First-principles data

formula  space group  case  method  remark  result
trigonal RuNb2 (11-20)  #164  4.5 Å slab  vdW-DF2  -  electronic density of states near the Fermi level (within about 0.2 eV) 1.107 states/eV per atom
tetragonal Pt4Mo  #87  -  DFT (LDA)  -  electronic density of states near the Fermi level (within about 0.2 eV) 0.923 states/eV per atom
trigonal Nb2Ta2CN (11-20)  #156  9.3 Å slab  DFT-HSE06  -  electronic density of states near the Fermi level (within about 0.2 eV) 0.427 states/eV per atom
tetragonal Ru5Nb2Ti3 (1 0 1)  #123  9.0 Å slab  DFT-r2SCAN  -  electronic density of states near the Fermi level (within about 0.2 eV) 0.699 states/eV per atom
tetragonal GaCu4Y5 (1 1 0)  #123  7.3 Å slab  DFT-HSE06  -  electronic density of states near the Fermi level (within about 0.2 eV) 0.653 states/eV per atom
SrCu2Si2  I4/mmm  (100) surface, 4.1 Å film  DFT-r2SCAN  -  electronic density of states near the Fermi level (within about 0.2 eV) 0.599 states/eV per atom
tetragonal GaFe5V4 (1 1 0)  #123  8.0 Å slab  DFT-PBEsol  -  electronic density of states near the Fermi level (within about 0.2 eV) 0.671 states/eV per atom; maximum local spin moment 0.000 Bohr magnetons
cubic Rh2ZrSc (1 1 0)  #225  6.8 Å slab  DFT-r2SCAN  -  electronic density of states near the Fermi level (within about 0.2 eV) 0.728 states/eV per atom
Ni2Co5  -  film with its surfaces parallel to the (001) planes, slab thickness ca. 11 Å, Miller indices {210} in the underlying cubic lattice, Ru substitution at the outermost Co positions  DFT-PBEsol  -  electronic density of states near the Fermi level (within about 0.2 eV) 1.172 states/eV per atom; spin polarisation in the vicinity of the Fermi level -30.17 %; maximum local spin moment 1.721 Bohr magnetons
cubic IrMn2Si (1 1 0)  #216  4.1 Å slab  DFT (LDA)  -  electronic density of states near the Fermi level (within about 0.2 eV) 0.874 states/eV per atom; spin polarisation in the vicinity of the Fermi level -50.76 %; maximum local spin moment 3.864 Bohr magnetons
trigonal Ag7Pd2  #162  -  MS1  doubtful  electronic density of states near the Fermi level (within about 0.2 eV) 0.346 states/eV per atom
MnPt7Ge2  I4/mmm  (100) surface, 5.9 Å film  DFT-PBEsol  -  electronic density of states near the Fermi level (within about 0.2 eV) 0.625 states/eV per atom; spin polarisation in the vicinity of the Fermi level 20.12 %; maximum local spin moment 3.954 Bohr magnetons
orthorhombic InRu3Sc2 (1 0 0)  #65  8.8 Å slab  MS-B86bl  -  electronic density of states near the Fermi level (within about 0.2 eV) 1.019 states/eV per atom
Ti3Ir  Fm-3m  (110) surface, 11.0 Å film  DFT-PBEsol  -  electronic density of states near the Fermi level (within about 0.2 eV) 1.571 states/eV per atom
Al2ZnPt3Zr3  -  film with its surfaces parallel to the (010) planes, t_film ≈ 12 Å, surface ∥ parent {10-10}_hex, Ni replacing the outermost Pt  DFT-PBEsol  -  electronic density of states near the Fermi level (within about 0.2 eV) 0.790 states/eV per atom
tetragonal CaSrBa2 (1 1 0)  #99  13.5 Å slab  DFT-HSE06  -  electronic density of states near the Fermi level (within about 0.2 eV) 1.130 states/eV per atom
CoTe  P4/nmm  sheet, 4 layers  DFT-HSE06  -  electronic density of states near the Fermi level (within about 0.2 eV) 0.704 states/eV per atom
FeCo  -  film with its surfaces parallel to the (110) planes, about 8 Å thick, with platinum in place of the outermost iron  WC  -  electronic density of states near the Fermi level (within about 0.2 eV) 1.084 states/eV per atom; spin polarisation in the vicinity of the Fermi level -65.86 %; maximum local spin moment 2.727 Bohr magnetons
orthorhombic InY3S (1 0 0)  #63  3.9 Å slab  DFT-r2SCAN  -  electronic density of states near the Fermi level (within about 0.2 eV) 1.011 states/eV per atom
TaSn2  Fddd  (010) surface, 7.3 Å film  DFT-HSE06  -  electronic density of states near the Fermi level (within about 0.2 eV) 0.393 states/eV per atom
rutile-type palladium(II) fluoride (0 0 1)  -  3.5 Å slab  WC  -  electronic density of states near the Fermi level (within about 0.2 eV) 0.572 states/eV per atom
orthorhombic SnCu2Te3 (0 1 0)  #44  19.3 Å slab  DFT-PBEsol  -  electronic density of states near the Fermi level (within about 0.2 eV) 0.114 states/eV per atom
monoclinic RuNb4 (0 0 1)  #12  8.5 Å slab  DFT-PBEsol  -  electronic density of states near the Fermi level (within about 0.2 eV) 0.962 states/eV per atom
tetragonal TiZrMg2 (1 1 0)  #99  6.3 Å slab  DFT-r2SCAN  -  electronic density of states near the Fermi level (within about 0.2 eV) 1.281 states/eV per atom
monoclinic Zn4Pd2Ba3  #12  -  r2SCAN+SOC  -  electronic density of states near the Fermi level (within about 0.2 eV) 0.644 states/eV per atom
Ni3Ru4  -  film with its surfaces parallel to the (100) planes, ≈8-Å-thick layer, film plane {221} in the underlying cubic frame  HISS  -  electronic density of states near the Fermi level (within about 0.2 eV) 0.834 states/eV per atom
Heusler InPt2Sc (1 1 0)  -  4.6 Å slab  BLYP  doubtful  electronic density of states near the Fermi level (within about 0.2 eV) 0.504 states/eV per atom
In3Sn  Pm-3m  (111) surface, 13.6 Å film  HISS  doubtful  electronic density of states near the Fermi level (within about 0.2 eV) 0.487 states/eV per atom
TaCo3  P63/mmc  (0001) surface, 6.2 Å film  DFT-HSE06  -  electronic density of states near the Fermi level (within about 0.2 eV) 0.203 states/eV per atom; spin polarisation in the vicinity of the Fermi level -48.61 %; maximum local spin moment 1.637 Bohr magnetons
PtGaGe  F-43m  (110) surface, 4.2 Å film  optB86b-vdW  -  electronic density of states near the Fermi level (within about 0.2 eV) 0.395 states/eV per atom
BaPdSn  P213  (001) surface, 7.1 Å film  HISS  -  electronic density of states near the Fermi level (within about 0.2 eV) 0.545 states/eV per atom
tetragonal AgPt2Mo (1 1 0)  #123  7.9 Å slab  DFT-HSE06  -  electronic density of states near the Fermi level (within about 0.2 eV) 0.504 states/eV per atom